According to MACE-MPA-0 (machine-learned potential), CaSnMoO6 in No. 149 has a second-order elastic constant C44 of 34.71 GPa, a ν_H of 0.303, a polycrystalline longitudinal sound velocity of 5.718 km s⁻¹, an aggregate shear-wave velocity V_S of 3.040 km s⁻¹ and a Debye temperature derived from elastic moduli of 420.4 K. At the PET-OMAD-S (machine-learned potential) level, PbCdSe2 in No. 123 shows a second-order elastic constant C44 of 15.06 GPa, a ν_H of 0.303, a polycrystalline longitudinal sound velocity of 3.392 km s⁻¹, an aggregate shear-wave velocity V_S of 1.802 km s⁻¹ and a Debye temperature derived from elastic moduli of 203.7 K. At the DFT (PBE) level, Au in Fm-3m shows a second-order elastic constant C44 of 26.97 GPa. Measurements on Au (Fm-3m) find a C44 of 42 GPa (cubic, single crystal, 296.5 K). According to DFT (PBEsol), YSc2AlN4 in No. 166 has a second-order elastic constant C44 of 135.7 GPa, a ν_H of 0.233, a polycrystalline longitudinal sound velocity of 8.901 km s⁻¹, an aggregate shear-wave velocity V_S of 5.255 km s⁻¹ and a Debye temperature derived from elastic moduli of 774.0 K. According to SevenNet-0 (machine-learned potential), MgMn5S3Se3 in No. 156 has a second-order elastic constant C44 of 14.27 GPa. According to PET-OMat-S (machine-learned potential), Zr2InTe3 in No. 164 has a second-order elastic constant C44 of 30.07 GPa. According to PET-OMat-S (machine-learned potential), Cd2Mg2S3Te in No. 156 has a second-order elastic constant C44 of 14.93 GPa. At the DFT (PBEsol) level, Cd3SSe2 in No. 164 shows a second-order elastic constant C44 of 37.56 GPa, a ν_H of 0.313, a polycrystalline longitudinal sound velocity of 4.174 km s⁻¹, an aggregate shear-wave velocity V_S of 2.178 km s⁻¹ and a Debye temperature derived from elastic moduli of 260.8 K. According to EAM (force field), WNi in R-3m (remark: doubtful: the cell is unstable against strain in DFT) has a second-order elastic constant C44 of 42.17 GPa. According to PET-OMat-S (machine-learned potential), YMnAl in No. 129 has a second-order elastic constant C44 of 20.33 GPa, a ν_H of 0.294, a polycrystalline longitudinal sound velocity of 4.709 km s⁻¹, an aggregate shear-wave velocity V_S of 2.544 km s⁻¹ and a Debye temperature derived from elastic moduli of 309.1 K. At the SevenNet-0 (machine-learned potential) level, Sr3BPO3 in P63/mmc shows a second-order elastic constant C44 of 28.09 GPa, a ν_H of 0.255, a polycrystalline longitudinal sound velocity of 4.851 km s⁻¹, an aggregate shear-wave velocity V_S of 2.784 km s⁻¹ and a Debye temperature derived from elastic moduli of 341.4 K. According to PET-OMat-S (machine-learned potential), TaV2N3 in No. 187 has a second-order elastic constant C44 of 201.3 GPa, a ν_H of 0.218, a polycrystalline longitudinal sound velocity of 8.271 km s⁻¹, an aggregate shear-wave velocity V_S of 4.965 km s⁻¹ and a Debye temperature derived from elastic moduli of 773.4 K.